First-principles data

Crystal; Symmetry; System; Method; Remark; Result
zinc-blende gallium(III) phosphide; -; substitutional cadmium on the gallium site adjacent to substitutional cadmium on the gallium site, charge state -1, total spin 1/2, approximate point group C2v; HSE; -; "net spin on all the Cd atoms 0.08 electrons; net spin on all the Ga atoms 0.04 electrons; net spin on all the P atoms 0.89 electrons"
alpha-quartz silicon dioxide; P3221, No. 154; substitutional cadmium on the silicon site, q = +2, S = 2, approximate C2 symmetry; r2SCAN on HSE06 geometries; "a lower, rearranged state exists; the ground state is unsure"; "net spin on all the Cd atoms 0.02 electrons; net spin on all the O atoms 4.05 electrons; net spin on all the Si atoms -0.07 electrons"